WC gives Pt5Au4 in I4/mmm, No. 139 an average DOS within approximately ±0.4 eV of the Fermi level of 0.942 states/eV per atom.
SOGGA11 predicts that Ca2RhAgN in P4/mmm has an average DOS within approximately ±0.4 eV of the Fermi level of 0.397 states/eV per atom.
HSEsol predicts that TaRuCoPt in P2/m, No. 10 has an average DOS within approximately ±0.4 eV of the Fermi level of 0.305 states/eV per atom.
LDA gives Bi2RuAlO6 in R-3, No. 148 an average DOS within approximately ±0.4 eV of the Fermi level of 0.443 states/eV per atom, a spin polarization near the Fermi level of -45.04 % and a largest atomic spin magnetic moment of 0.719 μ_B.
r2SCAN predicts that Hg2Sn2Bi3As in C2, No. 5 has an average DOS within approximately ±0.4 eV of the Fermi level of 0.145 states/eV per atom.
MS-PBEl predicts that Nb6C2ON3 in Cm, No. 8 ((001) plane strained biaxially by -2.4%) has an average DOS within approximately ±0.4 eV of the Fermi level of 0.149 states/eV per atom.
PBEsol gives HgMnSSe in Cm (remark: not the ground state) an average DOS within approximately ±0.4 eV of the Fermi level of 0.129 states/eV per atom, a spin polarization near the Fermi level of -10.01 % and a largest atomic spin magnetic moment of 4.237 μ_B.
r2SCAN predicts that magnetite (Fe3O4) in Fd-3m (at 5 GPa) has an average DOS within approximately ±0.4 eV of the Fermi level of 0.455 states/eV per atom and a spin polarization near the Fermi level of -99.73 %.
PBEsol predicts that BaGaSi in P4/nmm, No. 129 has an average DOS within approximately ±0.4 eV of the Fermi level of 0.496 states/eV per atom and a max. Γ phonon freq. (computed cell) of 268.3 cm-1.
r2SCAN gives TaNb2Mo3 in P4/mmm, No. 123 an average DOS within approximately ±0.4 eV of the Fermi level of 0.720 states/eV per atom.
WC+SOC gives W4Nb7Mo in I4/mmm an average DOS within approximately ±0.4 eV of the Fermi level of 0.795 states/eV per atom.
LDA gives Sc3Ti3Ru2Al4 in I4/mmm, No. 139 an average DOS within approximately ±0.4 eV of the Fermi level of 0.831 states/eV per atom.
HSE06 gives Cd7S2Se2Te3 in C2/m, No. 12 an average DOS within approximately ±0.4 eV of the Fermi level of 0.115 states/eV per atom.
PBEsol predicts that Ag2CdPbO4 in I-42m, No. 121 has an average DOS within approximately ±0.4 eV of the Fermi level of 0.436 states/eV per atom.
LDA gives HfZr2As4 in I-42d, No. 122 an average DOS within approximately ±0.4 eV of the Fermi level of 0.258 states/eV per atom.
HSE06 gives Co4Pt in I4/m, No. 87 an average DOS within approximately ±0.4 eV of the Fermi level of 0.299 states/eV per atom, a spin polarization near the Fermi level of -25.67 % and a largest atomic spin magnetic moment of 2.184 μ_B.
HSE06 predicts that Mg6La4AgAu in Fmm2, No. 42 has an average DOS within approximately ±0.4 eV of the Fermi level of 0.694 states/eV per atom.
r2SCAN gives TaIn2F8 in C2/m, No. 12 an average DOS within approximately ±0.4 eV of the Fermi level of 0.051 states/eV per atom.
OFR2 predicts that HfPt in P4/nmm, No. 129 has an average DOS within approximately ±0.4 eV of the Fermi level of 0.756 states/eV per atom.
PBEsol predicts that A15 Mo3Ir has an average DOS within approximately ±0.4 eV of the Fermi level of 1.085 states/eV per atom, a polycrystalline shear modulus in the Voigt-Reuss-Hill approximation of 119.3 GPa, a Hill Young's modulus E_H of 316.8 GPa, a single-crystal elastic constant C11 of 546.0 GPa, a single-crystal elastic constant C12 of 187.9 GPa and a single-crystal elastic constant C44 of 90.37 GPa.
PBEsol gives Ta2NbSi2 in P4/mbm, No. 127 an average DOS within approximately ±0.4 eV of the Fermi level of 0.554 states/eV per atom, a polycrystalline shear modulus in the Voigt-Reuss-Hill approximation of 123.8 GPa, a Hill Young's modulus E_H of 311.9 GPa, a single-crystal elastic constant C11 of 381.0 GPa, a single-crystal elastic constant C12 of 133.9 GPa and a single-crystal elastic constant C13 of 153.5 GPa.
HSE06 gives Ti2RhPt in P4/mmm, No. 123 an average DOS within approximately ±0.4 eV of the Fermi level of 0.781 states/eV per atom.
HSE06 predicts that beta-Nb2N in P-31m, No. 162 has an average DOS within approximately ±0.4 eV of the Fermi level of 0.314 states/eV per atom.
PBEsol predicts that ordered Zr0.5Ti0.5 in P4/mmm, No. 123 has an average DOS within approximately ±0.4 eV of the Fermi level of 1.581 states/eV per atom, a max. Γ phonon freq. (computed cell) of 220.2 cm-1 and a mixing energy relative to Zr and Ti in the Fm-3m structure of 37.44 meV atom⁻¹.